{"compound": "3C-SiC", "space_group": "F-43m", "system": "S on C's site, charge +2, no free-carrier scattering", "method": "HSE06 (partly with r²SCAN force constants) + T-matrix and Boltzmann transport", "remark": "the same calculation in r2SCAN missed its lab check on dopants that give free carriers; the defect's scattering is probably a little low; may not be converged in the phonon mesh", "lattice contribution to the thermal conductivity at room temperature with 1 × 10¹⁷ defects per cm³ [W m⁻¹ K⁻¹]": 540, "lattice thermal conductivity κL (300 K, 1e18 defects/cm³) [W m⁻¹ K⁻¹]": 533, "300 K lattice thermal conductivity at a defect density of 1E19 cm-3 [W m⁻¹ K⁻¹]": 482, "phonon thermal conductivity at room temperature and a defect density of 1 × 10²⁰ cm⁻³ [W m⁻¹ K⁻¹]": 330, "phonon thermal conductivity at room temperature and a defect density of 1 × 10²¹ cm⁻³ [W m⁻¹ K⁻¹]": 171}